Computed values

ZrHfO4 (Pc), pair made of a hydrogen interstitial defect and a hydrogen interstitial defect (H_i–H_i), polar orthorhombic phase, Hf and Zr in alternate (001) planes, charge -1, spin 1/2, about C1 symmetry, nucleus: O with 1 H at 2.02 Å, 2 Hf at 2.06 to 2.07 Å and 1 Zr at 2.25 Å, 2.25 Å from the atom with the most spin | r²SCAN on HSE06 geometries (remark: this charge is never the stable one; in a test radical the isotropic part was over 25% off the all-electron value) | ¹⁷O isotropic hyperfine coupling constant -17.8 MHz | uniaxial hyperfine constant b of the oxygen-17 nucleus (A∥ = a + 2b) -3.22 MHz
β-MoB (Cmcm), axes c < a < b | r²SCAN + Boltzmann transport with electron-phonon scattering (remark: this method missed its lab check on Hall coefficients for a constant mean free path) | ordinary R_H at 295 K (H ∥ a, low-field limit, negative if electron-like) -0.679 ×10⁻¹⁰ m³/C | ordinary R_H at 295 K (H ∥ b, low-field limit, negative if electron-like) -0.755 ×10⁻¹⁰ m³/C | weak-field ordinary Hall constant at 295 K for a c-axis field (positive if hole-like) -1.86 ×10⁻¹⁰ m³/C | 295 K ordinary Hall coeff. (low field, avg. over directions, − for electrons, + for holes) -1.10 ×10⁻¹⁰ m³/C | phonon-limited μ_H at 295 K (from directional averages) 8.8 cm² V⁻¹ s⁻¹
gas-phase reaction CH2ICHO → CH2CHO + I | a collision-limit estimate on r²SCAN-D4//PBE0-D3(BJ) with Lindemann falloff (remark: not checked against measurements) | log10 of an upper bound on the rate constant in s⁻¹ at 300 °C, in 100 Pa of N2 -2.3
SrRuO3/t-PbZr0.5Ti0.5O3 (P4mm)/SrRuO3 (001) junction with RuO2-terminated electrodes at zero bias (short circuit), 17 cation planes thick, ending in PbO, ordered alloy, cubic perovskite SrRuO3 strained to fit the film, abrupt single-domain model | r²SCAN+rVV10 (remark: not checked against measurements) | film-center-to-bulk ratio of out-of-plane polarization 90 %
gas-phase reaction SiH3(hmds) → SiH2 + SiMe3(NHSiMe3), hmds: bis(trimethylsilyl)amido | transition-state theory on PBE0-D3(BJ) (remark: not checked against measurements; the saddle lies below the separated products) | common logarithm of the unimolecular rate coefficient in the high-pressure limit (s⁻¹), 200 °C -17.9 | common logarithm of the unimolecular rate coefficient in the high-pressure limit (s⁻¹), 300 °C -12.4 | common logarithm of the unimolecular rate coefficient in the high-pressure limit (s⁻¹), 400 °C -8.5
amorphous multicomponent oxide with In, Ga and Zn cations in a mole ratio of 2:1:2, O atom (bonded to 1 In and 3 Zn at 1.92 to 2.05 Å), defect-free, quenched sample 1 | HSE06 on r²SCAN geometries (remark: such values missed their lab check; a learned potential made the glass) | ¹⁷O quadrupolar coupling constant C_Q 1.63 MHz
planar-constrained hexagonal h-Al0.83Sc0.17N with 12.5% of the cations replaced by Y, stress-free, one quasi-random Al34Sc8Y6N48 cell | HSE06 on r²SCAN+rVV10 geometries (remark: not checked against measurements) | valence band edge relative to the wurtzite VBM, with levels aligned at the anions 1.20 eV | CBM offset from the wurtzite phase with alignment at the anions -0.39 eV
substitutional Si at the C site near the interface between SiO2 and the polar faces of 4H-SiC, 3.0 Å into the 4H-SiC from interface 2, the C face, (000-1), of 4H-SiC against SiO2, at a site bonded to 4 Si, Fermi level at the VBM of 4H-SiC, against Si and graphite | HISS (remark: one site in one model; not checked against measurements) | defect formation energy in charge state +1 2.87 eV | defect formation energy in charge state 0 3.33 eV | defect formation energy in charge state -1 7.25 eV | defect formation energy in charge state -2 10.67 eV
cubic diamond (C), molybdenum on a lattice site (Mo_C), net spin 2 μB at charge 0 and 1 μB at charge -1 | HISS (remark: such values missed their lab check) | full width at half maximum of the emission band at 0 K for electron capture at charge 0 0.11 eV | PL band width W(0 K) for hole capture by the -1 state 0.11 eV
phi-In2Ag (I4/mcm), (100) top surface, current in that plane and perpendicular to [001], single crystal with fully diffuse surfaces | r²SCAN + a Boltzmann size-effect model (remark: not checked against measurements; its bulk resistivity comes from a calculation that missed its lab check) | ρ_film (5 nm, 295 K) 24.3 micro-ohm cm | ρ_film (10 nm, 295 K) 18.6 micro-ohm cm | ρ_film (20 nm, 295 K) 15.5 micro-ohm cm
bare (0001)-oriented cobalt surface, ordered monolayer of the amine C12H27N (R-NH2 → RNH2*, R = dodecyl), 5.44 molecules per nm², 2 per cell | optB88-vdW on rev-vdW-DF2 geometries (remark: this kind of calculation missed its lab check; such changes were mostly too negative; noisy by about 0.05 eV) | change in work function after coating (Δφ) -3.23 eV
monoclinic ZrO2(-111) hydroxylated to 4.5 bridged OH groups/nm², F atom (bonded to Zr of the surface; F-surface Zr 2.20 Å) of reacted NF3 (split into NO (with O from the slab, with no bond to the surface) and 3 × F (on Zr)), coverage 0.75 per nm² | HSE06 ΔSCF on r²SCAN+rVV10 geometries (remark: not checked against measurements; other products may be lower; less sure, as electrons probably drifted into a level that the hole pulls down) | F 1s BE shift (reference: F attached to N in NF3 vapor) -6.11 eV